Computed values

At the DFT-r2SCAN level, an O atom (bonded to 1 In and 2 Ga; 3.04 Å from the defect) at interstitial H (charge -1; as a hydroxyl; nearest metals Ga at 2.4 Å, Ga at 2.4 Å, In at 2.5 Å, In at 2.6 Å and Ga at 3.0 Å) in a-In-Ga-O (cation ratio In:Ga = 1:5) (remark: such values missed their lab check; a learned potential made the glass; metals trap two of the electrons, and in HSE06 such forms are almost never as stable as charge +1) shows a ¹⁷O quadrupole coupling constant (C_Q) of 6.09 MHz and an asymmetry parameter η of the electric field gradient tensor of 0.34.
According to DFT-r2SCAN, B$_{i}$ migration in TaC (tantalum carbide) (Fm$\bar{3}$m) (at the top of the highest barrier on the 3D diffusion pathway, 2 C neighboring B) has a lower vibrational energy ħω of B perpendicular to the migration path (host atoms fixed) of 123 meV and a vibrational quantum of B for the higher of two modes orthogonal to the reaction coordinate (rigid host) of 133 meV.
According to B2GP-PLYP-D3(BJ)//ωB97X-D3(BJ), the gas-phase dissociative ionization e⁻ + AlH(OMe)2 → AlH(OMe)⁺ + OCH3 + 2 e⁻ (remark: not checked against measurements) has a thermochemical threshold at 0 K of 11.71 eV.
At the ωB97M-V/SMD//B3LYP-D4 with no outer waters level, [Ni(NH$_{3}$)$_{2}$(OH)(H$_{2}$O)$_{3}$]⁺(aq) (triplet state, octahedral geometry) shows a highest occupied molecular orbital (HOMO) energy of -9.276 eV, an E(LUMO) (may correspond to a diffuse state) of 0.593 eV, a solvation energy from a continuum solvent model of -317.6 kJ mol⁻¹ and a magnitude of the dipole moment with the center of mass as origin of 8.29 D.
At the DFT-r2SCAN level, a Ga atom (bonded to 4 O at 1.79 to 1.94 Å) in low-density a-InGaZnO$_{4}$ (ρ = 4.75 g/cm³) (quenched structure 5, no defects) (remark: such values missed their lab check; a learned potential made the glass; the sign means little, as η is near 1) shows a C_Q(⁷¹Ga) of 22.6 MHz and an asymmetry parameter η of the electric field gradient tensor of 0.92.
At the ωB97M-V/SMD//B3LYP-D4 level, the ethylenediamine-assisted hydrolysis of the Si–Si bond in the silicon cluster model Si(SiH$_{3}$)F$_{2}$-SiH$_{3}$ in aqueous solution (3 extra explicit H2O, [etchant] = 1 M, associative pathway) (remark: this method missed its lab check) shows an electronic energy of the third intermediate relative to the separated reactants (with the bond broken and a new group on the center) of -77.8 kJ/mol, a ΔE$_{elec}$ of hydrogen-transfer TS4 relative to infinitely separated reactants of -56.7 kJ mol⁻¹ and an electronic energy ΔE of the product complex referenced to the free reactants of -208.7 kJ mol⁻¹.
At the PBEsol (partly with r2SCAN force constants) + T-matrix and Boltzmann transport level, oxygen-site silicon in alpha-aluminum oxide (q = +4, Si relaxed into a vacancy–Si_i-like complex, phonon–electron scattering omitted, n$_{def}$ = 1 × 10^20 cm^-3, directional avg.) (remark: the same calculation in r2SCAN missed its lab check on dopants that give free carriers; the defect's scattering is probably a little low) shows a decrease in the lattice contribution to the thermal conductivity at room temperature of 36 % and a defect-induced thermal resistivity at room temperature of 15 m K/kW.
According to CCSD(T)//ωB97X-D3(BJ), the gas-phase ion-pair formation e⁻ + AlCl(NEt2) → AlCl⁻ + NEt2⁺ (rearranged) + e⁻ (remark: not checked against measurements) has a thermochemical threshold at 0 K of 6.86 eV.
According to PBE0-D3(BJ)/SMD//B3LYP-D4, F⁻-induced scission of the Ge-H bond of GeH(GeH$_{3}$)F-H (a Ge model cluster) in water (3 extra explicit H2O, [etchant] = 1 M, associative pathway) (remark: this method missed its lab check; no saddle was found, so a constrained structure stands in for it; in ωB97M-V/SMD it lies below a neighboring minimum, so is no barrier from that side) has a Gibbs free energy change at 25 °C from the separated reactants to transition state 1 (Ge-F bond-forming step) of 35.0 kJ mol⁻¹.
According to r2SCAN+rVV10, a Si atom (bonded to 3 C and N) of intact adsorbed SiMe3(NMe2) on bare (0001)-oriented β-Si$_{3}$N$_{4}$ surface (θ = 0.67 nm⁻²) (remark: the surface is metastable, as it has a lower form; at best metastable, as a reacted form is lower) has a Si–C bond length of 1.87 Å, a Si–N bond length of 1.90 Å and a z coordinate relative to the highest non-hydrogen atom of the slab without adsorbate of 2.7 Å.
According to DFT-r2SCAN, Ca$_{2}$MgPd$_{2}$ intermetallic (Immm) (r²SCAN geometry, a < b < c setting) has an average carrier speed at the Fermi level of 7.71 ×10⁵ m/s.
At the DFT-r2SCAN level, aluminum-site ruthenium in Ni$_{2}$Al$_{3}$ intermetallic (P$\bar{3}$m1) (Wyckoff position 1a of Al) (remark: it's magnetic in only some functionals) shows a ΔV$_{rel}$, 180-site supercell of 2.6 Å^3, a shortest defect–Ni distance of 2.46 Å, a Bader charge on the Ru point-defect atom of -0.44 e and a μ_Ru of the defect atom (local, > 0 if aligned with the cell moment) of 1.37 μ_B.